- W5Cr (P4/mmm): r²SCAN average volume per atom 15.2 Å3/atom